Simulation summary

| crystal | space group | case | functional | remark | formation energy from the elements [eV atom⁻¹] |
|---|---|---|---|---|---|
| Pd3Ga | P63/mmc, hexagonal | - | GGA-PBEsol | - | -0.46 |
| TiRuSi | P-62m, hexagonal | - | GGA-PBEsol | - | -0.87 |
| Cd4GeSTe4 | I4mm, tetragonal | - | HSE | doubtful: it includes the strain energy of another functional's geometry | -0.36 |
| In5As2P2Sb | P1, triclinic | P1 configuration, 56% heteroatomic pairs | HSE | - | -0.31 |
| CoGa2O6 | Pnnm, orthorhombic | - | r²SCAN | - | -1.31 |
| Pb5MgSeTe5 | P3m1 | - | GGA-PBEsol | - | -0.47 |
| Mg5PbSSe5 | R3 | - | PET-OMAD-S (machine-learned potential) | - | -1.07 |
| SrPtBr6 | R-3m, rhombohedral | - | rVV10 | - | -1.21 |
| HfW4Si3C8 | P3m1, trigonal | - | BLYP | doubtful: it includes the strain energy of another functional's geometry | 0.16 |
| Ta2MoCo9 | R3m | - | MACE-MPA-0 (machine-learned potential) | - | -0.16 |
| La2ScTe | Cmme, orthorhombic | - | r²SCAN | - | -0.52 |
| Ti5NbNi6 | Immm | - | SevenNet-l3i5 (machine-learned potential) | - | -0.36 |
| VMo5Ge2 | P-4m2, tetragonal | - | MACE-MPA-0 (machine-learned potential) | - | -0.20 |
| CdSnZnSe3 | P3m1 | - | WC | doubtful: it includes the strain energy of another functional's geometry | -0.44 |
| ordered SnSe0.5Te0.5 | Pmn21, orthorhombic | - | vdW-DF3-opt1 | - | -0.36 |
| CuGa2Te4 | Aem2, orthorhombic | - | r²SCAN | - | -0.30 |